First-principles data

With HSE06, we obtain for a neutral O monovacancy (site 1 of 3) in InNa3P2O8 in No. 12 (pure-element reservoirs, 42-atom supercell) (remark: doubtful: it includes the strain energy of another functional's geometry) a defect formation energy of 4.65 eV.

Calculations on Ga6AgSr in No. 123 with PET-OMAD-S (machine-learned potential) yield an average volume per atom of 19.9 Å³/atom.

With LDA, we obtain for a neutral As vacancy in InGa2N2As in Imm2 (30-atom cell) a DOS within ~0.4 eV of E_F of 0.117 states/eV per atom.

With PBEsol, we obtain for Rh at the Ti position in rock salt TiC (1 in every 16 substituted) a unit cell dimension a of 4.291 angstrom, an average distance from the dopant site to its 6 nearest neighbors of 2.169 angstrom and a relative change in volume per atom of -0.173 %.